Simulation summary

When rhombohedral Gd2Rh3Al in R-3m, no. 166 (under 2.5 GPa) is calculated with PBEsol+U+SOC, the magnetization M is 2.36 Bohr magnetons per atom. When rhombohedral MgMn2C in R3m, no. 160 is calculated with rev-vdW-DF2, the density of states within about 0.2 eV of the Fermi energy is 0.666 states/eV per atom, the average electron speed at the Fermi level is 2.094 10⁵ m/s, the spin polarization near the Fermi level is -24.26 % and the highest spin moment of any atom is 2.164 Bohr magnetons. When triclinic C16H11ClO in P1, no. 1 (+2.25% uniaxial deformation along [010]) is calculated with HSE06+D3(BJ), the theoretical minimum direct band gap is 3.097 eV and the hole effective mass (harmonic mean over directions) is 3.042 m_0. When tetragonal Sc2FeAl4Ga2 in I4/mmm, no. 139 is calculated with GGA-PBEsol, the density of states within about 0.2 eV of the Fermi energy is 0.511 states/eV per atom, the polycrystalline shear modulus in the Voigt-Reuss-Hill approximation is 49.29 GPa, the E_VRH is 126.0 GPa, the c11 is 170.2 GPa, the c12 is 54.37 GPa and the c13 is 53.96 GPa.